the reaction [Sn(H$_{2}$O)$_{5}$]²⁺ ⇌ [Sn(OH)(H$_{2}$O)$_{3}$]⁺ + H$_{2}$O + H⁺ in aqueous solution was studied in ωB97M-V/SMD//B3LYP-D4 with no outer waters and a literature proton hydration energy (remark: this method missed its lab check; the method's mean absolute error on like measurements is 4.1 log units), where its pKa at 25 °C equals -2.7 and its standard Gibbs energy of reaction at 25 °C equals -15.4 kJ/mol.

the reaction [Rh(H$_{2}$O)$_{6}$]³⁺ ⇌ [Rh(OH)(H$_{2}$O)$_{5}$]²⁺ + H⁺ in aqueous solution was studied in ωB97M-V/SMD//B3LYP-D4 with 12 explicit outer waters (remark: this method missed its lab check; the method's mean absolute error on like measurements is 1.6 log units), where its pKa at 25 °C equals 0.8 and its standard Gibbs energy of reaction at 25 °C equals 4.7 kJ/mol.

Within LC-ωPBE-D3(BJ)/SMD//B3LYP-D4 with no outer waters and a literature proton hydration energy, the loss of H⁺ from the neutral complex [MoO$_{2}$Cl$_{2}$(H$_{2}$O)$_{2}$] to give [MoO$_{2}$Cl$_{2}$(OH)(H$_{2}$O)]⁻ in water (remark: the same calculation in ωB97M-V/SMD missed its lab check; the method's mean absolute error on like measurements is 4.1 log units) is found to have a pKa at 25 °C of 1.1.

the loss of H⁺ from the neutral complex [Ta(C$_{2}$H$_{3}$O$_{2}$)(OH)$_{4}$(H$_{2}$O)] to give [Ta(C$_{2}$H$_{3}$O$_{2}$)(OH)$_{5}$]⁻ in water (ligand, in any protonation state: acetate) was studied in ωB97M-V/C-PCM//B3LYP-D4 with no outer waters and a literature proton hydration energy (remark: the same calculation in ωB97M-V/SMD missed its lab check), where its pKa at 25 °C equals 4.4.

Within ωB97M-V/SMD//B3LYP-D4 with no outer waters and a literature proton hydration energy, H⁺ release by C$_{10}$H$_{17}$N$_{2}$O$_{8}$⁺ in water to form its conjugate base C$_{10}$H$_{16}$N$_{2}$O$_{8}$ (ligand, in any protonation state: ethylenediaminetetraacetate) (remark: this method missed its lab check; the method's mean absolute error on like measurements is 3.0 log units) is found to have a pKa at 25 °C of 0.1 and a standard Gibbs energy of reaction at 25 °C of 0.5 kJ/mol.

Within PBE0-D3(BJ)/SMD//B3LYP-D4 with 12 explicit outer waters, H$_{2}$O uptake by the [Si(C$_{2}$O$_{4}$)(OH)$_{3}$]⁻ anion in aqueous solution yielding the [Si(C$_{2}$O$_{4}$)(OH)$_{4}$]²⁻ dianion and H⁺ (ligand, in any protonation state: oxalate) (remark: the same calculation in ωB97M-V/SMD missed its lab check; the method's mean absolute error on like measurements is 2.2 log units) is found to have a pKa at 25 °C of 8.8.

Within PBE0-D3(BJ)/SMD//B3LYP-D4 with 12 explicit outer waters, the reversible dissociation of C$_{6}$H$_{9}$N$_{3}$O$_{2}$(aq) to C$_{6}$H$_{8}$N$_{3}$O$_{2}$⁻(aq) and H⁺(aq) (ligand, in any protonation state: L-histidinate) (remark: the method's mean absolute error on like measurements is 1.6 log units) is found to have a pKa at 25 °C of 8.8.

the reversible dissociation of C$_{5}$H$_{11}$NO$_{2}$S(aq) to C$_{5}$H$_{10}$NO$_{2}$S⁻(aq) and H⁺(aq) (ligand, in any protonation state: L-methioninate) was studied in DLPNO-CCSD(T)/CBS//B3LYP-D4 plus ωB97M-V/SMD solvation with no outer waters and a literature proton hydration energy (remark: the same calculation in ωB97M-V/SMD missed its lab check; the method's mean absolute error on like measurements is 3.2 log units), where its pKa at 25 °C equals 11.0.

Within r2SCAN-D4/SMD//B3LYP-D4 with no outer waters and a literature proton hydration energy, the deprotonation of [InF(H$_{2}$O)$_{5}$]²⁺ in water to give [InF(OH)(H$_{2}$O)$_{4}$]⁺ and H⁺ (remark: the same calculation in ωB97M-V/SMD missed its lab check; the method's mean absolute error on like measurements is 4.0 log units) is found to have a pKa at 25 °C of 1.7.

Within LC-ωPBE-D3(BJ)/SMD//B3LYP-D4 with no outer waters and a literature proton hydration energy, the deprotonation of [Ni(C$_{2}$H$_{7}$NO)(H$_{2}$O)$_{4}$]²⁺ in water to give [Ni(C$_{2}$H$_{6}$NO)(H$_{2}$O)$_{4}$]⁺ and H⁺ (ligand, in any protonation state: ethanolamine) (remark: the same calculation in ωB97M-V/SMD missed its lab check; the method's mean absolute error on like measurements is 4.1 log units) is found to have a pKa at 25 °C of 12.6.

the deprotonation of [YCl(H$_{2}$O)$_{7}$]²⁺ in water to give [YCl(OH)(H$_{2}$O)$_{6}$]⁺ and H⁺ was studied in DLPNO-CCSD(T)/CBS//B3LYP-D4 plus ωB97M-V/SMD solvation with no outer waters and a literature proton hydration energy (remark: the same calculation in ωB97M-V/SMD missed its lab check; the method's mean absolute error on like measurements is 4.4 log units), where its pKa at 25 °C equals 9.1.

Within ωB97M-V/C-PCM//B3LYP-D4 with no outer waters and a literature proton hydration energy, the reaction [Fe(C$_{2}$H$_{3}$N$_{3}$)(H$_{2}$O)$_{5}$]³⁺ ⇌ [Fe(C$_{2}$H$_{3}$N$_{3}$)(OH)(H$_{2}$O)$_{4}$]²⁺ + H⁺ in aqueous solution (ligand, in any protonation state: 1,2,4-triazole) (remark: the same calculation in ωB97M-V/SMD missed its lab check) is found to have a pKa at 25 °C of -13.7.

Within LC-ωPBE-D3(BJ)/SMD//B3LYP-D4 with no outer waters and a literature proton hydration energy, the reaction [Zn(NH$_{3}$)$_{2}$(H$_{2}$O)$_{4}$]²⁺ ⇌ [Zn(NH$_{3}$)$_{2}$(OH)(H$_{2}$O)$_{2}$]⁺ + H$_{2}$O + H⁺ in aqueous solution (remark: the same calculation in ωB97M-V/SMD missed its lab check; the method's mean absolute error on like measurements is 4.1 log units) is found to have a pKa at 25 °C of 7.0.

Within PBE0-D3(BJ)/SMD//B3LYP-D4 with 12 explicit outer waters, the loss of H⁺ from [Ge(OH)(H$_{2}$O)$_{2}$]⁺ to give [Ge(OH)$_{2}$(H$_{2}$O)] in water (remark: the same calculation in ωB97M-V/SMD missed its lab check; the method's mean absolute error on like measurements is 2.2 log units) is found to have a pKa at 25 °C of -0.2.

Within ωB97M-V/SMD//B3LYP-D4 with 12 explicit outer waters, the aqueous equilibrium [Cu(C6H6O7)(H2O)3] ⇌ [Cu(C6H5O7)(H2O)3]⁻ + H⁺ (ligand, in any protonation state: citrate) (remark: this method missed its lab check; the method's mean absolute error on like measurements is 1.6 log units) is found to have a pKa at 25 °C of 2.7 and a standard Gibbs energy of reaction at 25 °C of 15.6 kJ/mol.

the acid dissociation [Pt(OH)$_{5}$(H$_{2}$O)]⁻ ⇌ [Pt(OH)$_{6}$]²⁻ + H⁺ in aqueous solution was studied in DLPNO-CCSD(T)/CBS//B3LYP-D4 plus ωB97M-V/SMD solvation with no outer waters and a literature proton hydration energy (remark: the same calculation in ωB97M-V/SMD missed its lab check; the method's mean absolute error on like measurements is 4.4 log units), where its pKa at 25 °C equals 9.8.

Within LC-ωPBE-D3(BJ)/SMD//B3LYP-D4 with no outer waters and a literature proton hydration energy, the deprotonation of [Ga(H$_{2}$PO$_{4}$)(H$_{2}$O)$_{5}$]²⁺ in water to give [Ga(H$_{2}$PO$_{4}$)(OH)(H$_{2}$O)$_{4}$]⁺ and H⁺ (ligand, in any protonation state: phosphate) (remark: the same calculation in ωB97M-V/SMD missed its lab check; the method's mean absolute error on like measurements is 4.1 log units) is found to have a pKa at 25 °C of 0.7.

Within ωB97M-V/SMD//B3LYP-D4 with 12 explicit outer waters, the aqueous equilibrium [Pb(H2O)6]²⁺ ⇌ [Pb(OH)(H2O)4]⁺ + H2O + H⁺ (remark: this method missed its lab check; the method's mean absolute error on like measurements is 1.6 log units) is found to have a pKa at 25 °C of 6.3 and a standard Gibbs energy of reaction at 25 °C of 35.8 kJ/mol.

the acid dissociation [TaO(OH)$_{4}$(H$_{2}$O)]⁻ ⇌ [TaO(OH)$_{5}$]²⁻ + H⁺ in aqueous solution was studied in PBE0-D3(BJ)/SMD//B3LYP-D4 with 12 explicit outer waters (remark: the same calculation in ωB97M-V/SMD missed its lab check; the method's mean absolute error on like measurements is 2.2 log units), where its pKa at 25 °C equals 7.4.

the deprotonation of [CrF(H$_{2}$O)$_{5}$]²⁺ in water to give [CrF(OH)(H$_{2}$O)$_{4}$]⁺ and H⁺ was studied in r2SCAN-D4/SMD//B3LYP-D4 with no outer waters and a literature proton hydration energy (remark: the same calculation in ωB97M-V/SMD missed its lab check; the method's mean absolute error on like measurements is 4.0 log units), where its pKa at 25 °C equals 0.4.

the deprotonation of [In(HO$_{2}$)(H$_{2}$O)$_{5}$]²⁺ in water to give [In(HO$_{2}$)(OH)(H$_{2}$O)$_{4}$]⁺ and H⁺ (ligand, in any protonation state: peroxide) was studied in ωB97M-V/SMD//B3LYP-D4 with 12 explicit outer waters plus a DLPNO-CCSD(T) correction found without them (remark: the same calculation in ωB97M-V/SMD missed its lab check; the method's mean absolute error on like measurements is 1.9 log units), where its pKa at 25 °C equals 4.4.

Within ωB97M-V/SMD//B3LYP-D4 with no outer waters and a literature proton hydration energy, the loss of H⁺ from [P(OH)$_{4}$]⁺ to give [PO(OH)$_{3}$] in water (remark: this method missed its lab check; the method's mean absolute error on like measurements is 4.1 log units) is found to have a pKa at 25 °C of -12.1 and a standard Gibbs energy of reaction at 25 °C of -68.9 kJ/mol.

Within LC-ωPBE-D3(BJ)/SMD//B3LYP-D4 with no outer waters and a literature proton hydration energy, the loss of H⁺ from the neutral complex [TaF$_{4}$(OH)(H$_{2}$O)] to give [TaF$_{4}$(OH)$_{2}$]⁻ in water (remark: the same calculation in ωB97M-V/SMD missed its lab check; the method's mean absolute error on like measurements is 4.1 log units) is found to have a pKa at 25 °C of -1.2.

the aqueous equilibrium [MoO2(H2PO4)(OH)(H2O)2] ⇌ [MoO2(HPO4)(OH)(H2O)2]⁻ + H⁺ (ligand, in any protonation state: phosphate) was studied in r2SCAN-D4/SMD//B3LYP-D4 with no outer waters and a literature proton hydration energy (remark: the same calculation in ωB97M-V/SMD missed its lab check; the method's mean absolute error on like measurements is 4.0 log units), where its pKa at 25 °C equals -1.7.

Within PBE0-D3(BJ)/SMD//B3LYP-D4 with no outer waters and a literature proton hydration energy, the loss of H⁺ from [Rh(OH)$_{2}$(H$_{2}$O)$_{4}$]⁺ to give [Rh(OH)$_{3}$(H$_{2}$O)$_{3}$] in water (remark: the same calculation in ωB97M-V/SMD missed its lab check; the method's mean absolute error on like measurements is 4.1 log units) is found to have a pKa at 25 °C of 7.1.

Within ωB97M-V/C-PCM//B3LYP-D4 with no outer waters and a literature proton hydration energy, the aqueous equilibrium [Ta(C6H6O7)(OH)3(H2O)] ⇌ [Ta(C6H5O7)(OH)3]⁻ + H2O + H⁺ (ligand, in any protonation state: citrate) (remark: the same calculation in ωB97M-V/SMD missed its lab check) is found to have a pKa at 25 °C of -5.8.

the aqueous equilibrium [Cu(H2PO4)(H2O)5]⁺ ⇌ [Cu(HPO4)(H2O)4] + H2O + H⁺ (ligand, in any protonation state: phosphate) was studied in ωB97M-V/SMD//B3LYP-D4 with no outer waters and a literature proton hydration energy (remark: this method missed its lab check; the method's mean absolute error on like measurements is 4.1 log units), where its pKa at 25 °C equals 1.4 and its standard Gibbs energy of reaction at 25 °C equals 8.1 kJ/mol.

the acid dissociation [ZnCl$_{3}$(H$_{2}$O)]⁻ ⇌ [ZnCl$_{3}$(OH)]²⁻ + H⁺ in aqueous solution was studied in LC-ωPBE-D3(BJ)/SMD//B3LYP-D4 with no outer waters and a literature proton hydration energy (remark: the same calculation in ωB97M-V/SMD missed its lab check; the method's mean absolute error on like measurements is 4.1 log units), where its pKa at 25 °C equals 13.9.

Within PBE0-D3(BJ)/SMD//B3LYP-D4 with 12 explicit outer waters, the reaction [Ga(C$_{2}$HO$_{4}$)(H$_{2}$O)$_{5}$]²⁺ ⇌ [Ga(C$_{2}$O$_{4}$)(H$_{2}$O)$_{4}$]⁺ + H$_{2}$O + H⁺ in aqueous solution (ligand, in any protonation state: oxalate) (remark: the same calculation in ωB97M-V/SMD missed its lab check; the method's mean absolute error on like measurements is 2.2 log units) is found to have a pKa at 25 °C of -5.8.

the aqueous equilibrium [MoOF4(HF)] ⇌ [MoOF5]⁻ + H⁺ was studied in PBE0-D3(BJ)/SMD//B3LYP-D4 with no outer waters and a literature proton hydration energy (remark: the same calculation in ωB97M-V/SMD missed its lab check; the method's mean absolute error on like measurements is 4.1 log units), where its pKa at 25 °C equals -10.8.

the loss of H⁺ from the neutral complex [MoO$_{2}$(C$_{6}$H$_{7}$O$_{7}$)(OH)] to give [MoO$_{2}$(C$_{6}$H$_{6}$O$_{7}$)(OH)]⁻ in water (ligand, in any protonation state: citrate) was studied in ωB97M-V/SMD//B3LYP-D4 with no outer waters and a literature proton hydration energy (remark: this method missed its lab check; the method's mean absolute error on like measurements is 4.1 log units), where its pKa at 25 °C equals -4.3 and its standard Gibbs energy of reaction at 25 °C equals -24.3 kJ/mol.

the loss of H⁺ from the neutral complex [Ni(SO$_{4}$)(H$_{2}$O)$_{5}$] to give [Ni(SO$_{4}$)(OH)(H$_{2}$O)$_{4}$]⁻ in water (ligand, in any protonation state: sulfate) was studied in LC-ωPBE-D3(BJ)/SMD//B3LYP-D4 with no outer waters and a literature proton hydration energy (remark: the same calculation in ωB97M-V/SMD missed its lab check; the method's mean absolute error on like measurements is 4.1 log units), where its pKa at 25 °C equals 15.1.